How well do first-principles methods describe LiBa4Sb3O12 (Im-3m)?

Lattice constant a: measured: 8.217 Å | calculated: DFT-r2SCAN 8.239 Å